Simulation summary

With r²SCAN+rVV10, we obtain for the band of the O-H stretch of weakly hydrogen-bonded OH bonded to Si (2 modes per cell) at the reacting site after the step In-O-H* + HfCl4 → In-O-HfCl3* + HCl (earlier: InMe3 binds at O-H and loses Me as CH4, then H2O replaces the grafted group's Me with OH, releasing CH4 (twice)) on Q³ α-cristobalite SiO2(101) surface (4.9 SiOH nm⁻²) (1.6 nm² cell) (remark: such values missed their lab check in r2SCAN+rVV10; the product may have lower forms) an intensity-weighted band center in the harmonic approximation of 3763 cm-1 and a ν̃_harm with H replaced by ²H of 2740 cm-1.